Pb₄S₃Se (112̄0) surface (R3̄m), thickness t = 8.4 Å; HSE03; theoretical minimum direct band gap: 1.743 eV
CaBe₂As₂ (P3̄m1); HSE06@PBE; theoretical minimum direct band gap: 2.259 eV